First-principles data

1. MoPt3Si5 in P3m1: PET-OMat-S (machine-learned potential) mean atomic volume 16.6 Å³/atom
2. SrSb₄O₆Br₂ in I4/mmm, no. 139: r2SCAN+D3(BJ) mean atomic volume 17.8 Å³/atom
3. Mo5RuGe2 in P-4m2: hybrid DFT (HSE06) mean atomic volume 14.6 Å³/atom
4. K5AgO2Po in P4/mmm: AM05 mean atomic volume 30.8 Å³/atom